Simulation summary

With HSE06, we obtain for Au4PtY5(110) in P4/mmm, No. 123 (10.0 Å slab) a density of states within about 0.2 eV of the Fermi energy of 0.655 states/eV per atom.